compound; space group; system; experiment; theory; remark; result
cubic Ge1 Ir1 Ti1; No. 216; -; -; MN12-L; -; electronic density of states near the Fermi level (within about 0.4 eV) 1.069 states/eV per atom
tetragonal Fe1 V2 W1; No. 123; -; -; PBEsol+SOC; -; electronic density of states near the Fermi level (within about 0.4 eV) 0.938 states/eV per atom
CoPd2Al3; P4/mmm; -; -; HSE06; doubtful: it relaxed to a cell whose proportions differ from the given one's by over 8%; "electronic density of states near the Fermi level (within about 0.4 eV) 0.224 states/eV per atom; spin polarization near the Fermi level -9.66 %; highest spin magnetic moment among all atomic sites 1.550 Bohr magnetons"
tetragonal Al1 Nb1 Pd2; No. 123; -; -; LDA; -; electronic density of states near the Fermi level (within about 0.4 eV) 0.601 states/eV per atom
tetragonal Al4 Ir5 Mo2 Ru1; No. 139; uniaxially strained by +1.6% along [100]; -; LDA; -; electronic density of states near the Fermi level (within about 0.4 eV) 0.328 states/eV per atom
CaIrFeGe2; F222; -; -; r2SCAN; -; "electronic density of states near the Fermi level (within about 0.4 eV) 0.542 states/eV per atom; spin polarization near the Fermi level -11.99 %; highest spin magnetic moment among all atomic sites 2.816 Bohr magnetons"
La4SnPb3O4; I4mm; -; -; r2SCAN; doubtful; electronic density of states near the Fermi level (within about 0.4 eV) 0.285 states/eV per atom
tetragonal Al1 Ru2 Sn1; No. 123; -; -; LDA; -; electronic density of states near the Fermi level (within about 0.4 eV) 0.523 states/eV per atom
Cd2SnPbSb4; I-4; -; -; LDA; -; "electronic density of states near the Fermi level (within about 0.4 eV) 0.140 states/eV per atom; maximum zone-centre vibrational frequency of the computational cell 178.9 cm-1"
tetragonal As1 Ti1 Zr1; No. 139; -; -; PBEsol; -; electronic density of states near the Fermi level (within about 0.4 eV) 0.611 states/eV per atom
IrSi2; Pnnm; -; -; GAM; -; electronic density of states near the Fermi level (within about 0.4 eV) 0.296 states/eV per atom
tetragonal Ag1 Au5 Pt2; No. 139; -; -; LAK; -; electronic density of states near the Fermi level (within about 0.4 eV) 0.356 states/eV per atom
tetragonal triniobium aluminide (Nb3Al); No. 123; -; -; r2SCAN; -; "electronic density of states near the Fermi level (within about 0.4 eV) 0.666 states/eV per atom; maximum zone-centre vibrational frequency of the computational cell 312.9 cm-1"
tetragonal Pd4 Ta1 V3; No. 107; -; -; LDA; -; electronic density of states near the Fermi level (within about 0.4 eV) 0.970 states/eV per atom
tetragonal Nb1 Pd2 Zn1; No. 139; -; -; LDA; -; electronic density of states near the Fermi level (within about 0.4 eV) 0.814 states/eV per atom
orthorhombic C1 N5 V6; No. 38; fixed Ta6CN5 cell; -; optB88-vdW; -; electronic density of states near the Fermi level (within about 0.4 eV) 0.372 states/eV per atom
tetragonal Ag1 Al4 Cu1; No. 123; -; -; r²SCAN+SOC; -; electronic density of states near the Fermi level (within about 0.4 eV) 0.253 states/eV per atom
orthorhombic Mo1 Si2 Zr1; No. 26; -; -; PBEsol; -; "electronic density of states near the Fermi level (within about 0.4 eV) 0.700 states/eV per atom; maximum zone-centre vibrational frequency of the computational cell 440.3 cm-1"
L10 PtMn; -; -; ordered moment = 4.3 μB (for Mn, neutron diffraction); MVS; doubtful: the run may have ended in a false, metastable or unconverged electronic or spin state; "electronic density of states near the Fermi level (within about 0.4 eV) 0.331 states/eV per atom; highest spin magnetic moment among all atomic sites 4.114 Bohr magnetons"
hexagonal Al1 B8 Cd2 Ta1; No. 191; -; -; r2SCAN; -; electronic density of states near the Fermi level (within about 0.4 eV) 0.177 states/eV per atom
rhombohedral Pt3 Se2 Te4; No. 146; -; -; HSE06+D3(BJ); -; "electronic density of states near the Fermi level (within about 0.4 eV) 0.276 states/eV per atom; E_mix (ref. PtSe2 and PtTe2, both P-3m1) 15.34 meV/atom"
tetragonal ordered Ta0.5Nb1.5Se; No. 99; -; -; BEEF-vdW; -; "electronic density of states near the Fermi level (within about 0.4 eV) 0.612 states/eV per atom; E_mix (ref. Ta2Se and Nb2Se, both P4/nmm) -20.48 meV/atom"
orthorhombic Ag3 Au3 Ca2 Ga4; No. 44; -; -; HSE06; -; "electronic density of states near the Fermi level (within about 0.4 eV) 0.278 states/eV per atom; maximum zone-centre vibrational frequency of the computational cell 225.6 cm-1; E_mix (ref. CaAg3Ga2 and CaAu3Ga2, both Cmmm) -23.73 meV/atom"
trigonal Hf1 N6 Ti5; No. 164; -; -; HISS; -; electronic density of states near the Fermi level (within about 0.4 eV) 0.307 states/eV per atom